monoclinic HfO2 (space group P2_1/c), Ti substitutional on Hf neighboring a Ba substitutional on Hf, net charge -2 e; r²SCAN (remark: such values missed their lab check); initial-state ΔBE(O 1s) vs. defect-free crystal (single atom at r = 4.4 Å from defect center): -0.82 eV; initial-state ΔBE(O 1s) vs. defect-free crystal (single atom at r = 5.1 Å from defect center): -0.59 eV
A-type La2O3, Y substitutional on La, net charge 0 e; r²SCAN (remark: such values missed their lab check); O 1s core-electron binding energy shift ΔCEBE referenced to defect-free bulk (initial-state model, mean of 2 atoms at a distance of 2.2 Å from the defect centre): -0.05 eV; O 1s core-electron binding energy shift ΔCEBE referenced to defect-free bulk (initial-state model, mean of 2 atoms at a distance of 2.3 Å from the defect centre): -0.06 eV; O 1s core-electron binding energy shift ΔCEBE referenced to defect-free bulk (initial-state model, mean of 3 atoms at a distance of 2.7 Å from the defect centre): -0.03 eV; initial-state ΔBE(O 1s) vs. defect-free crystal (single atom at r = 3.8 Å from defect center): -0.07 eV
α-Al2O3, Y substitutional on Al neighboring a Hf substitutional on Al, net charge -1 e; r²SCAN (remark: such values missed their lab check); initial-state ΔBE(O 1s) vs. defect-free crystal (single atom at r = 1.4 Å from defect center): -0.77 eV; initial-state ΔBE(O 1s) vs. defect-free crystal (single atom at r = 2.2 Å from defect center): -0.74 eV; initial-state ΔBE(O 1s) vs. defect-free crystal (single atom at r = 2.4 Å from defect center): -1.47 eV; initial-state ΔBE(O 1s) vs. defect-free crystal (single atom at r = 2.6 Å from defect center): -1.00 eV; initial-state ΔBE(O 1s) vs. defect-free crystal (single atom at r = 2.8 Å from defect center): -0.57 eV; initial-state ΔBE(O 1s) vs. defect-free crystal (single atom at r = 2.9 Å from defect center): -0.44 eV
HfZrO4 (space group Pc), La substitutional on Hf neighboring a C substitutional on O, polar orthorhombic polymorph, (001) planes occupied alternately by hafnium and zirconium, defect of net charge +1 at the oxygen position 2.12 to 2.24 Å from 2 Hf and 2.15 to 2.26 Å from 2 Zr; r²SCAN (remark: such values missed their lab check); initial-state ΔBE(O 1s) vs. defect-free crystal (single atom at r = 3.2 Å from defect center): -0.21 eV; initial-state O 1s core-level binding-energy shift relative to the perfect crystal (single atom 3.3 Å from the defect center, lower value of the 2 inequivalent sites at that distance): -0.20 eV; O 1s BE(defective) − BE(pristine), initial state only, single atom, higher-valued of 2 kinds of site at 3.3 Å from the defect centre: 0.17 eV; initial-state ΔBE(O 1s) vs. defect-free crystal (single atom at r = 3.8 Å from defect center): -0.12 eV; initial-state ΔBE(O 1s) vs. defect-free crystal (single atom at r = 4.3 Å from defect center): 0.24 eV; initial-state ΔBE(O 1s) vs. defect-free crystal (single atom at r = 4.4 Å from defect center): 0.34 eV